| Formula | Space group | System | Method | Remark | Result |
|---|---|---|---|---|---|
| α-quartz SiO2(10-10) with 7.6 vicinal silanols per nm², after replacing 2.3 OH per nm² by Cl | - | 1.31 nm² cell | r²SCAN+rVV10 | - | E_vac(modified) − E_vac(unmodified), each relative to the potential deep in the slab -0.18 eV |
| gas-phase dissociation P(NEtMe)2(OH) → P(NEtMe)(OH) + NEtMe | - | - | PBE0-D3(BJ)//ωB97X-D3(BJ) | not checked against measurements | BDE at 0 K 2.89 eV |
| HfZrO₄ | P2₁ | Ca_Zr center, ordered structure, atoms exchanged with the bulk elements | rev-vdW-DF2 with HSE06 band edges | not checked against measurements | formation energy for EF in the middle of the band gap 2.63 eV; equilibrium charge state for a mid-gap Fermi level -2 e |
| the reaction Rh(acac)(cod)* → Rh(acac)* + cod* on Rh(111) precovered with 23.5 B per nm² | - | 1.57 nm² cell, acac: acetylacetonate, cod: 1,5-cyclooctadiene | r²SCAN+rVV10//rev-vdW-DF2 | the same calculation in rev-vdW-DF2 missed its lab check on clean surfaces' barriers; the surface itself rearranges; an adsorbed state may be short-lived; the layer has a lower arrangement that the search missed; the barrier may be far too high, as the path may not begin at the reactant's lowest pose; the layer rearranges into a higher form than its reference, and a lower one may exist; the search may have missed a lower arrangement of the layer; the path may rise further; only an estimate, as no saddle converged; the slab's lower magnetic state isn't used | transition-state energy relative to the adsorbed reactant 0.69 eV |
| unsupported (101) nanosheet comprising 6 cationic layers of t-ZrO₂ (P42/nmc) | - | (hkl) relative to a 3.6 Å × 3.6 Å × 5.2 Å cell, 1 × 2 in-plane supercell, adsorbate-free, 2 Al on Zr sites with 1 V_O per 91 Å² cell, dopants in the first cation layer | r²SCAN on r²SCAN+rVV10 geometries | the same calculation in r2SCAN+rVV10 missed its lab check | E(Al in the given layer) − E(Al at the film center) -0.445 eV per Al |
| hydroxylated (1̄11) surface of monoclinic HfO₂ (2.3 terminal OH/nm², 2.3 bridging OH/nm², 2.3 H₂O/nm²) | - | F atom (bonded to Mo; one of 2 alike) of intact adsorbed MoF6, θ = 0.76 nm⁻² | r²SCAN+rVV10 | a bond of the surface opens | d(F–Mo) 1.86 angstrom; z coordinate relative to the highest non-hydrogen atom of the slab without adsorbate 1.9 angstrom |
| CO adsorbed on amorphous Si3N4 with 4.3 F and 4.3 NH per nm² | - | coverage 0.86 per nm², reacted: its C on 1 N and 1 Si, inserted into a surface bond, and in the surface 1 Si-N bond opened | ωB97M-V//r²SCAN+rVV10 | not checked against measurements; one small patch, and a learned potential made the glass; the surface is metastable, as it has a lower form; other products may be lower | reactive adsorption energy relative to the gas-phase molecule (negative = exothermic) -0.13 eV |
| hexagonal Co | P6₃/mmc | tensile axis ∥ [0001], all other σij = 0 | DFT (PBEsol) | - | μ_tot (per 2-atom cell, 0% tensile strain) 3.14 Bohr magnetons; μ_tot (per 2-atom cell, 1% tensile strain) 3.16 Bohr magnetons; μ_tot (per 2-atom cell, 2.5% tensile strain) 3.18 Bohr magnetons; μ_tot (per 2-atom cell, 5% tensile strain) 3.22 Bohr magnetons; μ_tot (per 2-atom cell, 7.5% tensile strain) 3.26 Bohr magnetons; μ_tot (per 2-atom cell, 10% tensile strain) 3.3 Bohr magnetons |
| w-AlN | - | (Ge_Al + V_N) complex, charge +1, spin 1/2, about Cs symmetry, nucleus: Al with 3 N at 1.86 to 1.87 Å, 3.14 Å from the atom with the most spin | HSE06 hybrid DFT | the isotropic part lacks core polarization | a_iso(²⁷Al) 69.4 MHz; ²⁷Al dipolar hyperfine coupling b (A∥ = a_iso + 2b) 8.69 MHz |
| near-interface oxygen vacancy in a-ZrO₂/a-SiO₂ | - | 1.4 Å from interface 2 in a-SiO₂, coordinated by 2 Si and 1 Zr | HSE06 hybrid DFT | one site in one model | spin-only total magnetic moment of the supercell, charge state +1 1 Bohr magnetons; shortest distance between neighboring atoms across the vacancy, Si-Zr, charge state +1 3.38 angstrom; Hirshfeld spin population of the most spin-polarized atom, Si, charge state +1 0.48 Bohr magnetons |
| Zn diffusion along the (21-31) twin boundary in hcp Ru | - | - | r2SCAN meta-GGA | this method missed its lab check | Zn–V pair migration energy along [1̄21̄3̄] (Ru sites) 1.89 eV; migration barrier of the pair of substitutional Zn and a vacancy on Ru sites (in the plane, perpendicular to [-12-1-3]) 1.89 eV; zinc interstitial or interstitialcy migration barrier in the [1̄21̄3̄] direction 1.26 eV; migration barrier of the Zn interstitial or interstitialcy (in the plane, perpendicular to [-12-1-3]) 1.81 eV |
| AlCl₂(ads) → AlCl(ads) + Cl(ads) on Al-terminated Ni₂Al₃(101̄1) | - | - | RPBE//rev-vdW-DF2 | this method puts whole depositions too far uphill | energy of reaction with all species adsorbed separately -0.63 eV |
| otherwise hydrogen-terminated Si(111) surface | - | those unreacted Si-H bonds that were held in place (6 per cell) around the step SiH2Cl2(g) → SiH2Cl* + Cl* (at two neighbouring top atoms (bare Si and bare Si)), cell area 1.2 nm² | finite-field PBEsol | not checked against measurements; the product may have lower forms; each bond is taken as a local mode | total stretching-mode intensity IIR after the reaction step (surface-normal field) 37 km/mol |
| amorphous multicomponent oxide with In, Ga and Zn cations in a mole ratio of 1:1:4 | - | Ga atom (with a share of the trapped electrons; neighbours O at 1.81, 1.84 and 1.87 Å; nearest metal In at 2.65 Å; 2.96 Å from the defect) at interstitial H (charge -1; as a hydroxyl; nearest metals Zn at 2.5 Å, Zn at 2.7 Å, Zn at 2.8 Å, Zn at 2.8 Å and Ga at 3.0 Å) | r2SCAN meta-GGA | such values missed their lab check; a learned potential made the glass; metals trap two of the electrons, and in HSE06 such forms are almost never as stable as charge +1 | C_Q(⁷¹Ga) 16.5 MHz; asymmetry ηQ of the quadrupole coupling tensor 0.72 |
| alpha-Al₂O₃ | R3̄c | (Y_Al + Zn_Al) complex, charge 0, spin 1/2, about C1 symmetry, nucleus: Al with 6 O at 1.85 to 1.96 Å, 1.92 Å from the atom with the most spin | r²SCAN on HSE06 geometries | the isotropic part lacks core polarization | a_iso(²⁷Al) -15.7 MHz; ²⁷Al dipolar hyperfine coupling b (A∥ = a_iso + 2b) 1.03 MHz |
| CH₂CH* → C₂H₂* + H* step on the (001) face of Al/Cu-terminated η2-CuAl, indexed with b < c < a | - | - | optB88-vdW//rev-vdW-DF2 | not checked against measurements | energy of reaction with all species adsorbed separately 0.16 eV |